Simulation summary

formula & symmetry & case & functional & result \\
\hline
ScAg₅As & P4/mmm, no. 123 & - & GGA-PBEsol & elastic constant C33 113.9 GPa; elastic constant C44 30.62 GPa; Poisson's ratio (Hill average) 0.388; longitudinal speed of sound in a polycrystal 3.869 km/s; transverse speed of sound in a polycrystal 1.653 km/s; elastic Debye temperature 209.8 K \\
BaPtTeO₆ & P312, no. 149 & - & GGA-PBEsol & elastic constant C33 117.7 GPa; elastic constant C44 36.32 GPa; Poisson's ratio (Hill average) 0.329; longitudinal speed of sound in a polycrystal 4.790 km/s; transverse speed of sound in a polycrystal 2.417 km/s; elastic Debye temperature 324.6 K \\
Cd₂BO₃F & R3̄c, no. 167 & - & GGA-PBEsol & elastic constant C33 62.39 GPa; elastic constant C44 2.11 GPa; Poisson's ratio (Hill average) 0.437 \\
BiSF & P4/nmm, no. 129 & fixed YSF cell & HSE & elastic constant C33 239.8 GPa; elastic constant C44 42.08 GPa; Poisson's ratio (Hill average) 0.335; longitudinal speed of sound in a polycrystal 5.114 km/s; transverse speed of sound in a polycrystal 2.547 km/s; elastic Debye temperature 336.6 K \\